{"formula": "aqueous oxidation of the Si-Si bond of SiH2(OH)-SiH2CH3 (a cluster model of carbon-doped silicon) by H2O2", "case": "extra explicit H2O: 3, etchant: 1 M, path: alternative to the lowest found, mechanism: one-step oxidation", "xc": "r2SCAN-D4/SMD//B3LYP-D4", "remark": "this method missed its lab check", "Gibbs energy barrier at 25 °C (largest rise from the reactants or any minimum reached first) [kJ/mol]": 65.9}
{"formula": "amorphous indium gallium zinc oxide with an atomic ratio of In:Ga:Zn = 2:3:1", "case": "O atom (bonded to 3 Ga; 2.75 Å from the defect) at an O vacancy (charge 0; the missing O was bonded to 1 In and 2 Ga; nearest metals In at 1.4 Å, Ga at 2.0 Å, Ga at 2.5 Å, Zn at 3.5 Å and Ga at 3.5 Å)", "xc": "HSE06 on r2SCAN geometries", "remark": "such values missed their lab check; a learned potential made the glass", "quadrupole coupling C_Q of ¹⁷O [MHz]": 5.51}
{"formula": "magnesium oxide", "sg": "No. 225", "case": "barium on the magnesium site (Ba_Mg), defect conc. 1E20/cm³, charge 0", "xc": "PBEsol (partly with r2SCAN force constants) + T-matrix and Boltzmann transport", "remark": "the same calculation in r2SCAN missed its lab check", "reduction of the lattice thermal conductivity at 300 K [%]": 37, "added thermal resistivity at 300 K [m K/kW]": 11}
{"formula": "an isolated pair of neutral Co and Sb atoms", "case": "lowest electronic state found, relative to the separate atoms", "xc": "scalar-relativistic MP2", "remark": "not checked against measurements", "interaction energy (0.3 Å apart) [eV]": 8611.4, "interaction energy (0.6 Å apart) [eV]": 1117.7, "interaction energy (0.9 Å apart) [eV]": 250.2, "interaction energy (1 Å apart) [eV]": 159.3, "interaction energy (1.1 Å apart) [eV]": 99.16, "interaction energy (2 Å apart) [eV]": -0.312}
{"formula": "two Sc atoms substituting for Al, paired, at the 180° domain wall on (101̄0) in wurtzite AlN", "case": "IDB*, zigzag orientation, q = 0, defect components at r_1 = (0.333, 0.667, 0) and r_2 = (-0.667, -0.333, 0) (non-polar parent cell), wall cross-section 93 Å² per defect", "xc": "PBEsol on r2SCAN+rVV10 geometries", "remark": "not checked against measurements", "binding energy to the wall (positive if they attract) [eV]": 0.073, "size of its energy difference between the two domains [eV]": 0.000}
{"formula": "CH₃CH(CH₃)NCHCHNC(CH₂)CH₃ adsorption on Ni-terminated δ-Ni₂Si(100), axes ordered b < a < c", "xc": "RPBE//rev-vdW-DF2", "remark": "the same calculation in rev-vdW-DF2 missed its lab check", "adsorption energy (negative if bound) [eV]": -0.61, "formation energy (against CH4(g), NH3(g) and H2(g)) [eV]": 10.24}
{"formula": "third transition state in the aqueous cleavage of the Si-Si bond of SiHF-Si on an edge of a ten-atom cage cut from silicon and capped with H, as on a (100) face (a cluster model of silicon) by water", "case": "3 further explicit waters, in pure water, associative path; at this point: 2 H transfers", "xc": "B3LYP-D4/C-PCM", "Si-Si distance (bond to the leaving group) [Å]": 4.198, "magnitude of the imaginary frequency [cm-1]": 914}
{"formula": "elementary step TiH(NH)F* → TiHF* + NH* on TiN(100) with mixed N/Ti termination", "xc": "r2SCAN+rVV10//rev-vdW-DF2", "remark": "the same calculation in rev-vdW-DF2 missed its lab check; the saddle has no imaginary mode on a rigid slab", "activation barrier from the adsorbed reactant [eV]": 2.71}